First-principles data

Formula, Case, Method, Remark, "Log10 of the reaction probability per collision from the gas (300 °C, if the layer doesn't block it)"
reaction Ru(cymene)(chd)* → Ru(cymene)* + chd* on Ru(10-15) precovered with 5.9 CO per nm², "1.69 nm² cell, chd: 1,3-cyclohexadiene, cymene: p-cymene", harmonic transition-state theory on optB88-vdW//rev-vdW-DF2, "the same calculation in rev-vdW-DF2 missed its lab check on clean surfaces' barriers; any barrier to entering the layer is left out; may be too fast, as any rise to the separated fragments isn't counted", 0.0
the reaction MoHCp(CO)3* → MoH(CO)3* + (Cp)* on Mo(110) precovered with 11.4 O per nm², 1.75 nm² cell, harmonic transition-state theory on r2SCAN+rVV10//rev-vdW-DF2, "the same calculation in rev-vdW-DF2 missed its lab check on clean surfaces' barriers; the layer has a lower arrangement that the search missed; the barrier may be far too high, as the path may not begin at the reactant's lowest pose; the layer rearranges into a higher form than its reference, and a lower one may exist; DFT didn't follow the whole path; may be too fast, as any rise to the separated fragments isn't counted", -15.3